Computed values

Within r2SCAN+rVV10 with HSE06 band edges, monoclinic Nb$_{2}$Se$_{3}$(10$\bar{1}$)/tetragonal CdSiAs$_{2}$(110) (remark: this method failed a lab check: a barrier's change between two metals on one substrate) is found to have an electron barrier of 0.937 eV and a hole barrier of 0.517 eV.

Within r2SCAN+rVV10 with HSE06 band edges, TiSi$_{2}$(010) (Cmcm)/tetragonal AlGaAs$_{2}$(001) [zincblende (100)] (remark: this method failed a lab check: a barrier's change between two metals on one substrate) is found to have an electron barrier of 0.930 eV and a hole barrier of 0.819 eV.

Within r2SCAN+rVV10 with HSE06 band edges, monolayer MoSe$_{2}$/TaC(100) (remark: this method failed a lab check: a barrier's change between two contacts, against spectra) is found to have an electron barrier of 0.309 eV and a hole barrier of 1.50 eV.

Within r2SCAN+rVV10 with HSE06 band edges, Cmcm TiSi2(010) on P-3m1 Ge2As2Te5(0001) (remark: this method failed a lab check: a barrier's change between two metals on one substrate) is found to have an electron barrier of -0.0418 eV and a hole barrier of 0.493 eV.

hexagonal TaSi$_{2}$(0001)/tetragonal LaCuOS(102), lattice match 3 was studied in r2SCAN+rVV10 with HSE06 band edges (remark: this method failed a lab check: a barrier's change between two metals on one substrate), where its electron barrier equals 1.43 eV and its hole barrier equals 1.43 eV.

Within r2SCAN+rVV10 with HSE06 band edges, L12 VRh$_{3}$(100)/B1 CdO(100) (remark: this method failed a lab check: a barrier's change between two metals on one substrate) is found to have an electron barrier of -1.42 eV and a hole barrier of 2.29 eV.

tetragonal Ni$_{3}$P(110)/cubic TiPtSn(110) was studied in r2SCAN+rVV10 with HSE06 band edges (remark: this method failed a lab check: a barrier's change between two metals on one substrate), where its electron barrier equals 0.817 eV and its hole barrier equals 0.389 eV.

NiSi2 on InAs(110) was studied in r2SCAN with HSE06 band edges (remark: this method failed a lab check: a barrier's change between two contacts on one III–V crystal; this method failed a lab check: a barrier's change between two nitrides or other such compounds on Si or Ge), where its electron barrier equals -0.355 eV and its hole barrier equals 0.604 eV.